First-principles data

dehydrated amorphous SiO2 with 1.4 free OH groups per nm² and strained, exposed Si atoms, reaction HfCl4 → HfCl3* + Cl* (opening one of the surface's Si-O bonds), 1.45 nm² cell
functional: r2SCAN+rVV10
remark: one patch of a glass that a learned potential made; the slab has a lower form
dTS(Hf–O) of the bond formed in the reaction: 1.95 Å
dTS(Cl–Si) of the bond formed in the reaction: 2.91 Å
dTS(Hf–Cl) of the bond cleaved in the reaction: 2.45 Å
dTS(O–Si) of the bond cleaved in the reaction: 3.19 Å
lower bound on ν_imag of the transition state: 162 1/cm
zero-point correction to the activation energy measured from the separated reactants: 0.00 eV